{"compound": "HfAuAl2", "space_group": "P4/mmm, tetragonal", "method": "r²SCAN", "abs(CQ) for Al [MHz]": 10.2, "max. NQR freq. (Al) [MHz]": 3.02}
{"compound": "V6Ni7", "space_group": "R-3m, rhombohedral", "method": "r²SCAN", "calculated electronic band gap [eV]": 0.00}
{"compound": "Sc8Al", "space_group": "I4/mmm, tetragonal", "method": "r²SCAN", "d ln μ/d ln V of the magnetic moment μ": 0.97, "B [GPa]": 59.3}
{"compound": "Zr2InC MAX phase", "method": "r²SCAN", "reflectivity for light of wavelength 450 nm [%]": 47, "reflectivity for light of wavelength 550 nm [%]": 52, "reflectivity for light of wavelength 633 nm [%]": 49, "reflectivity for light of wavelength 650 nm [%]": 50}
{"compound": "NaPdPS4", "space_group": "I4/mcm", "method": "r²SCAN", "in-plane electron effective mass m*ab [m₀]": 0.94, "effective mass of electrons along the crystallographic c axis [m₀]": 0.31}
{"compound": "RbScSnBr6", "space_group": "P312", "method": "HSE", "calculated electronic band gap [eV]": 3.59}
{"compound": "V6O5F19", "space_group": "P1, triclinic", "method": "r2SCAN+U+rVV10 shifted to the HSE06 gap", "n (λ = 589 nm, E at 40° to a)": 1.84, "index of refraction at 589 nm for light polarized perpendicular to the ab-plane": 1.90, "refractive index n at 39° from [010] (λ = 589 nm)": 1.93}
{"compound": "La2MgRh4As3", "space_group": "P-4m2, tetragonal", "method": "r²SCAN", "La 5d contribution to N(EF) in states per eV per La atom": 0.45, "La 4f contribution to N(EF) in states per eV per La atom": 0.079, "Rh 4d contribution to N(EF) in states per eV per Rh atom": 0.49, "As 4s contribution to N(EF) in states per eV per As atom": 0.026, "As 4p contribution to N(EF) in states per eV per As atom": 0.26}
{"compound": "Tl3PaV2Te6", "space_group": "C2/m", "method": "r2SCAN+rVV10 shifted to the HSE06 gap", "n (E ∥ b, λ = 589 nm)": 3.66, "refractive index n for 589 nm light polarised at 19° to the c axis": 3.54, "n (λ = 589 nm, E at 36° to a)": 3.61}
{"compound": "Cu3Mo2O8(OH)2", "space_group": "P-1, triclinic", "method": "r²SCAN", "elastic tensor component C44 [GPa]": 23.7, "elastic tensor component C55 [GPa]": 36.6, "elastic tensor component C66 [GPa]": 23.1, "elastic tensor component C14 [GPa]": -4.9, "elastic tensor component C15 [GPa]": -12.4, "elastic tensor component C16 [GPa]": 2.9}
{"compound": "C2H5Cl", "space_group": "P2_1/c, monoclinic", "method": "r2SCAN+rVV10 shifted to the HSE06 gap", "absorption threshold for vertical transitions at α = 1 μm⁻¹ [eV]": 7.48, "calculated absorption threshold measured from the band-gap energy [eV]": 0.29, "absorption threshold for vertical transitions at α = 10 μm⁻¹ [eV]": 8.46, "direct optical absorption coefficient α at λ = 589 nm [per μm]": 0.00, "photovoltaic efficiency limit of a 0.5 μm film from direct optical transitions [%]": 0.0}
{"compound": "La2OS2", "space_group": "P2_1/c, monoclinic", "method": "r²SCAN", "hole effective mass mh* at 3° from [001] [m₀]": 0.61, "hole mass along the b-axis [m₀]": 3.5, "effective hole mass along a direction tilted 3° from the normal to the b–c plane [m₀]": 21}
{"compound": "ZnGaCrO4", "space_group": "Imma, orthorhombic", "method": "r2SCAN+U", "number of electrons in occupied 3d states per Zn atom": 9.9, "barycentre of the filled part of the Zn 3d band referenced to the valence band edge Ev [eV]": -4.76, "number of electrons in occupied 4s states per Ga atom": 0.5, "barycentre of the filled part of the Ga 4s band referenced to the valence band edge Ev [eV]": -6.15, "number of electrons in occupied 4p states per Ga atom": 0.7, "barycentre of the filled part of the Ga 4p band referenced to the valence band edge Ev [eV]": -4.49}
{"compound": "K3Cd4F12", "space_group": "Im-3, cubic", "method": "r²SCAN", "mean Bader atomic volume of potassium [Å^3]": 19.3, "mean Bader atomic volume of cadmium [Å^3]": 13.8, "mean Bader atomic volume of fluorine [Å^3]": 15.8}
{"compound": "FeRu2Ir3", "space_group": "P21/m", "method": "r²SCAN", "density of electronic states at εF [per eV per atom]": 0.94}
{"compound": "Sr2GaNbO6", "space_group": "C2/m, monoclinic", "method": "r²SCAN", "D_calc [g/cm³]": 5.87}
{"compound": "BaGa2Te4", "space_group": "I422, tetragonal", "method": "r2SCAN+rVV10", "mean Bader atomic volume of barium [Å^3]": 29.1, "mean Bader atomic volume of gallium [Å^3]": 16.9, "mean Bader atomic volume of tellurium [Å^3]": 44.0}
{"compound": "Sr3Ni2O5", "space_group": "Immm, orthorhombic", "method": "r2SCAN+U", "compression modulus [GPa]": 122}
{"compound": "Nb3Ni2Pt3", "space_group": "Immm, orthorhombic", "method": "r²SCAN", "hyperbolic bandwidth [eV]": 0.00, "interband ε2 averaged over 800–2500 nm": 49}
{"compound": "La2TcO6", "space_group": "P2_1/c, monoclinic", "method": "r²SCAN", "Js [T]": 0.088}
{"compound": "Co7P4", "space_group": "P-6m2, hexagonal", "method": "r²SCAN", "average net Bader charge per Co atom [e]": 0.25, "average net Bader charge per P atom [e]": -0.44}
{"compound": "NaSr2YF8", "space_group": "I-4m2", "method": "r²SCAN", "mean Bader atomic volume of sodium [Å^3]": 8.6, "mean Bader atomic volume of strontium [Å^3]": 16.0, "mean Bader atomic volume of yttrium [Å^3]": 12.1, "mean Bader atomic volume of fluorine [Å^3]": 15.3}
{"compound": "Gd3BiO4Br4", "space_group": "Amm2", "method": "r2SCAN+rVV10", "number of electrons in occupied 6p states per Bi atom": 1.4, "barycentre of the filled part of the Bi 6p band referenced to the valence band edge Ev [eV]": -3.41, "number of electrons in occupied 2p states per O atom": 4.9, "barycentre of the filled part of the O 2p band referenced to the valence band edge Ev [eV]": -2.32, "number of electrons in occupied 4p states per Br atom": 5.4, "barycentre of the filled part of the Br 4p band referenced to the valence band edge Ev [eV]": -1.54}
{"compound": "Ag2Se", "space_group": "Cmcm, orthorhombic", "method": "r²SCAN", "mean Bader atomic volume of silver [Å^3]": 21.6, "mean Bader atomic volume of selenium [Å^3]": 25.5}